formula & system & method & remark & core-level Ru 3d5/2 binding-energy shift (relative to the substrate's own line) [eV] \\
\hline
bare RuAl(110) surface & surface Ru atom (bonded to 6 Al and 4 Ru, and to S of the adsorbate; 0.1 Å above the adsorbate-free surface's top heavy atom; one of 2 alike) beside intact adsorbed SO2, at a coverage of 1.00/nm² & PBEsol ΔSCF on r2SCAN+rVV10 geometries & its lab check passed, but had no case like this & 0.17 \\